Calculated properties

| Crystal | Space group | Theory | Result |
|---|---|---|---|
| Y5NiCu4 | P4/mmm | DFT-r2SCAN | unscreened Drude plasma frequency ħω_p 4.83 eV; minimum unscreened ħω_p over polarizations 4.12 eV; energy of the lowest plasmon mode 12.18 eV; localised surface plasmon Q factor (−ε1/ε2) for 633 nm light 0.45; solar absorptance of an opaque sample 39 %; luminous transmittance of a 10 nm thick film 49 % |
| Pt7In | Fm-3m | DFT-r2SCAN | unscreened Drude plasma frequency ħω_p 5.85 eV; localised surface plasmon Q factor (−ε1/ε2) for 633 nm light 0.90; solar absorptance of an opaque sample 25 %; luminous transmittance of a 10 nm thick film 25 %; average interband ε₂ between 800 and 2500 nm 53 |
| InGaSn5 | P4/mmm | DFT-r2SCAN | unscreened Drude plasma frequency ħω_p 7.49 eV; minimum unscreened ħω_p over polarizations 7.32 eV; energy of the lowest plasmon mode 12.90 eV; localised surface plasmon Q factor (−ε1/ε2) for 633 nm light 1.5; solar absorptance of an opaque sample 15 %; luminous transmittance of a 10 nm thick film 11 % |
| LaZnGa3 | I4mm | DFT-r2SCAN | unscreened Drude plasma frequency ħω_p 4.20 eV; minimum unscreened ħω_p over polarizations 2.86 eV; energy of the lowest plasmon mode 13.41 eV; localised surface plasmon Q factor (−ε1/ε2) for 633 nm light 0.09; solar absorptance of an opaque sample 36 %; luminous transmittance of a 10 nm thick film 16 % |
| Cr3RhN | Pm-3m | DFT-r2SCAN | unscreened Drude plasma frequency ħω_p 3.24 eV; energy of the lowest plasmon mode 11.32 eV; localised surface plasmon Q factor (−ε1/ε2) for 633 nm light 0.11; solar absorptance of an opaque sample 41 %; luminous transmittance of a 10 nm thick film 22 %; average interband ε₂ between 800 and 2500 nm 36 |
| Au6SiBi2 | Fm-3m | DFT-r2SCAN | unscreened Drude plasma frequency ħω_p 6.97 eV; energy of the lowest plasmon mode 11.53 eV; localised surface plasmon Q factor (−ε1/ε2) for 633 nm light 0.46; solar absorptance of an opaque sample 28 %; luminous transmittance of a 10 nm thick film 19 %; average interband ε₂ between 800 and 2500 nm 31 |
| HfTa2Se6 | C2/m | r²SCAN+rVV10 | unscreened Drude plasma frequency ħω_p 3.22 eV; minimum unscreened ħω_p over polarizations 1.11 eV; energy of the lowest plasmon mode 20.40 eV; localised surface plasmon Q factor (−ε1/ε2) for 633 nm light 0.04; solar absorptance of an opaque sample 59 %; luminous transmittance of a 10 nm thick film 54 % |
| Cu2AgAu2Al2 | C2/m | DFT-r2SCAN | unscreened Drude plasma frequency ħω_p 6.41 eV; minimum unscreened ħω_p over polarizations 6.25 eV; energy of the lowest plasmon mode 12.01 eV; localised surface plasmon Q factor (−ε1/ε2) for 633 nm light 0.88; solar absorptance of an opaque sample 28 %; luminous transmittance of a 10 nm thick film 27 % |
| SrPd11Si | C2/m | DFT-r2SCAN | unscreened Drude plasma frequency ħω_p 3.18 eV; minimum unscreened ħω_p over polarizations 2.61 eV; localised surface plasmon Q factor (−ε1/ε2) for 633 nm light 0.27; solar absorptance of an opaque sample 37 %; luminous transmittance of a 10 nm thick film 25 %; energy width ΔE of the hyperbolic window 0.00 eV |
| Ti6InSb2 | P-62m | DFT-r2SCAN | unscreened Drude plasma frequency ħω_p 1.98 eV; minimum unscreened ħω_p over polarizations 1.36 eV; energy of the lowest plasmon mode 16.48 eV; localised surface plasmon Q factor (−ε1/ε2) for 633 nm light 0.03; solar absorptance of an opaque sample 44 %; luminous transmittance of a 10 nm thick film 28 % |
| Th7Co3 | P6_3mc | DFT-r2SCAN | unscreened Drude plasma frequency ħω_p 2.01 eV; minimum unscreened ħω_p over polarizations 1.88 eV; energy of the lowest plasmon mode 13.09 eV; localised surface plasmon Q factor (−ε1/ε2) for 633 nm light 0.51; solar absorptance of an opaque sample 28 %; luminous transmittance of a 10 nm thick film 15 % |
| BaMg2Ag2In2 | R-3m | DFT-r2SCAN | unscreened Drude plasma frequency ħω_p 4.65 eV; minimum unscreened ħω_p over polarizations 2.36 eV; energy of the lowest plasmon mode 9.60 eV; localised surface plasmon Q factor (−ε1/ε2) for 633 nm light 0.21; solar absorptance of an opaque sample 37 %; luminous transmittance of a 10 nm thick film 34 % |
| Ti3V2Si3 | P6_3/mcm | DFT-r2SCAN | unscreened Drude plasma frequency ħω_p 1.77 eV; minimum unscreened ħω_p over polarizations 1.53 eV; energy of the lowest plasmon mode 19.09 eV; localised surface plasmon Q factor (−ε1/ε2) for 633 nm light 0.07; solar absorptance of an opaque sample 44 %; luminous transmittance of a 10 nm thick film 23 % |
| NiCu2Zn2 | Cmmm | DFT-r2SCAN | unscreened Drude plasma frequency ħω_p 7.34 eV; minimum unscreened ħω_p over polarizations 6.89 eV; energy of the lowest plasmon mode 12.49 eV; localised surface plasmon Q factor (−ε1/ε2) for 633 nm light 0.84; solar absorptance of an opaque sample 29 %; luminous transmittance of a 10 nm thick film 33 % |
| Mg3TiPt4 | Pmma | DFT-r2SCAN | unscreened Drude plasma frequency ħω_p 4.31 eV; minimum unscreened ħω_p over polarizations 3.55 eV; energy of the lowest plasmon mode 14.74 eV; localised surface plasmon Q factor (−ε1/ε2) for 633 nm light 0.03; solar absorptance of an opaque sample 37 %; luminous transmittance of a 10 nm thick film 18 % |
| LaNi4As3 | P4/mmm | DFT-r2SCAN | unscreened Drude plasma frequency ħω_p 4.13 eV; minimum unscreened ħω_p over polarizations 3.27 eV; energy of the lowest plasmon mode 15.92 eV; localised surface plasmon Q factor (−ε1/ε2) for 633 nm light 0.18; solar absorptance of an opaque sample 42 %; luminous transmittance of a 10 nm thick film 34 % |